Computed values

Ta(CH3O)5 + HCOOH → Ta(CH3O)4(HCOO) + CH3OH (gas-phase protonolysis)
functional: ωB97X-D3(BJ)
Ta–O interatomic distance for the bond that reacts in the first reactant: 1.92 Å
Mayer bond order in reactant 1 of the Ta–O bond involved in the reaction: 1.05
Hirshfeld charge of Ta in the first reactant: 0.87 e
bond distance d(H–O) (reactant 2, reacting bond): 0.97 Å
second-reactant Mayer bond order for the H–O bond that undergoes reaction: 0.95